Calculated properties

crystal  symmetry  theory  result
ZnS  P3m1  r²SCAN  Zn 3d orbital occupancy per atom 10; occupied Zn 3d band center relative to the valence band maximum -6.13 eV; S 3p orbital occupancy per atom 5.2; occupied S 3p band center relative to the valence band maximum -2.63 eV
RaLaCuS₃ (radium lanthanum copper sulfide)  Cmcm  r2SCAN+rVV10 shifted to the HSE06 gap  refractive index at 589 nm for light polarized along a 2.55; refractive index n_b at 589 nm 2.44; refractive index along the c axis at 589 nm 2.55
Cs₂H₂Po  C2/c  r2SCAN shifted to the HSE06 gap + SOC  RI (long-wavelength limit) 2.02; high-frequency dielectric constant 4.10; refractive index at 589 nm 2.21; double refraction at long wavelengths 0.028; birefringence at a wavelength of 589 nm 0.045; V_d 6.0
MnSn₅Se₆ (manganese tin selenide)  C2/m  r2SCAN+rVV10  electric field gradient V_zz at Mn 2.12 ×10²¹ V/m²; asymmetry parameter η of the Mn EFG tensor 0.01; magnitude of the Mn quadrupole coupling constant 16.9 MHz; maximum manganese nuclear quadrupole resonance (NQR) frequency 5.08 MHz
AmRe₃O₁₂ (americium rhenium oxide)  P6₃/m  r²SCAN  net magnetization 0.00 μ_B/atom
NiSbO₂  R3̄m  r2SCAN+U  calculated band gap in the presence of spin-orbit coupling 0.00 eV
HfKCs₂OF₅  I4mm  r²SCAN  magnitude of the K quadrupole coupling constant 1.86 MHz; maximum potassium nuclear quadrupole resonance (NQR) frequency 0.930 MHz; electric field gradient V_zz at Hf -24.6 ×10²¹ V/m²; asymmetry parameter η of the Hf EFG tensor 0.00; magnitude of the Hf quadrupole coupling constant 2001 MHz; maximum hafnium nuclear quadrupole resonance (NQR) frequency 429 MHz
Eu₃Re₂O₁₀ (europium rhenium oxide)  C2/m  r²SCAN  N(E_F) including spin-orbit coupling 0.85 per eV per atom
Ca₄MnO₅ (calcium manganese oxide)  I4/m  r2SCAN+U  largest sphere-integrated spin magnetisation 4.33 Bohr magnetons
intermetallic Y₅Ru₄Pd  P4/mmm  r²SCAN  average atomic basin volume of yttrium from Bader analysis 14.5 Å³; average atomic basin volume of ruthenium from Bader analysis 25.1 Å³; average atomic basin volume of palladium from Bader analysis 25.3 Å³
intermetallic Co₂NiCu  R3̄m  r²SCAN  reflectivity (450 nm) 60 %; reflectivity (550 nm) 63 %; reflectivity (633 nm) 66 %; reflectivity (650 nm) 66 %
intermetallic Y₂CoRuZn  Imm2  r²SCAN  elastic tensor component C44 23.6 GPa; elastic tensor component C55 42.0 GPa; elastic tensor component C66 27.9 GPa
SrNbO2N  Ima2  r2SCAN shifted to the HSE06 gap  refractive index at 589 nm for light polarized along a 2.33; refractive index n_b at 589 nm 2.56; refractive index along the c axis at 589 nm 2.64
Ni₃Ta₂Si Laves phase  -  r²SCAN  average atomic basin volume of tantalum from Bader analysis 14.2 Å³; average atomic basin volume of nickel from Bader analysis 11.9 Å³; average atomic basin volume of silicon from Bader analysis 12.8 Å³
C₃₀H₃₆Br₂N₂O₄  P1̄  r2SCAN+rVV10  electron effective mass m_n* (density of states) 6.9 m_0; N_c at 300 K 4.6e+20 per cm³; energy offset of the second conduction band from the first 1.37 eV; hole mass 3.8 m_0; DOS effective mass m*_DOS (holes) 3.6 m_0; 300 K effective density of valence-band states N_V 1.7e+20 per cm³
TiTaSe (titanium tantalum selenide)  P4/nmm  r2SCAN+rVV10  lightness (L*) 71; a* -1; CIE b* 0.00; CIELAB chroma C* 1